Computed values

Crystal & Symmetry & Case & Functional & Remark & Result \\
\hline
La2Y2In2O & I4/mmm, no. 139 & on the lattice of La2Sc2In2O & PBEsol+SOC & doubtful: the average over energy may be far from the value at the Fermi level itself, and can even change the other way & electronic density of states near the Fermi level (within about 0.2 eV) 0.699 states/eV per atom \\
Si2C3 & C2/m, no. 12 & - & MS0 & - & electron band mass 0.60 m_e \\
C3H5AuClN & P21/m & - & r2SCAN+rVV10 & - & calculated band gap 3.7 eV \\
anatase TiO2 & I41/amd & -1% uniaxial strain along [100] & r²SCAN & - & median energy of optical transitions 5.914 eV; strain energy 0.977 meV per atom; stress along the uniaxial loading direction (positive for tension) -2.609 GPa \\
Sr2Ca2Sb2Se & I4/mmm, no. 139 & - & r²SCAN & - & electron band mass 0.30 m_e \\
YGaN2 & C2/m, no. 12 & - & GGA-PBEsol & - & formation energy per atom -0.9 eV per atom \\
MgPo & F-43m, no. 216 & - & PBEsol+SOC & - & calculated minimum vertical band gap 0.341 eV \\
Hf3Fe & Cmcm, no. 63 & +2% biaxial strain in the (001) plane & PBEsol+DMFT & - & largest screened d-shell local moment in the paramagnetic phase 0.242 μB; largest instantaneous d-shell moment m_inst 1.752 μB; mass enhancement m*/m 1.123 \\
FePdS2 & P-6m2, no. 187 & at 8 GPa & PBEsol+DMFT & - & largest screened d-shell local moment in the paramagnetic phase 0.470 μB; largest instantaneous d-shell moment m_inst 1.716 μB; mass enhancement m*/m 1.455 \\
Mo2As3 & C2/m, no. 12 & -0.8% biaxial strain in the (001) plane & r²SCAN & - & distance from molybdenum to the furthest atom in its first coordination sphere 3.270 Å; strain perpendicular to the (001) plane 0.424 % \\
B2S2O9 & C2 & +1.5% biaxial strain in the (001) plane, other dimensions held & r2SCANh & - & calculated minimum vertical band gap 9.036 eV \\
MoAs & P63/mmc, no. 194 & - & GGA-PBEsol & - & density ρ 8.988 g/cc; mean nearest-neighbor separation 2.537 Å; cell parameter a 3.296 Å; cell parameter along the c axis 6.711 Å; average distance from the As site to its 6 nearest neighbors 2.537 Å \\
Sc3CuPt & P2/m, no. 10 & - & PET-OMat-S (machine-learned potential) & - & volume 20 Å³/atom \\
CTe2 & P42/mnm, no. 136 & at 2 GPa & LDA+SOC & doubtful: the gap is so narrow that the bands may be inverted & directionally averaged hole effective mass (harmonic mean) 0.732 m_e \\
VSn4 & I-42m, no. 121 & +1% uniaxial strain along [100] & r²SCAN & - & magnetic moment 0.0 μB per atom \\
IrB2 & Pmmn & at 10 GPa & LDA (VWN) & - & electronic density of states near the Fermi level (within about 0.2 eV) 0.264 states/eV per atom \\